Simulation summary

PBE run on Zr3Mn2Ge6 (zirconium manganese germanide) in Pmmn finished: heat of formation = -0.45 eV per atom
r2SCAN run on Nb2S5 (niobium sulfide) in C2/m (remark: doubtful: it includes the strain energy of another functional's geometry) finished: heat of formation = -0.79 eV per atom
r2SCAN run on LiAsO2 in P4mm (remark: doubtful: it includes the strain energy of another functional's geometry) finished: heat of formation = -1.33 eV per atom
PBE run on intermetallic TlIn in Imma finished: heat of formation = 0.02 eV per atom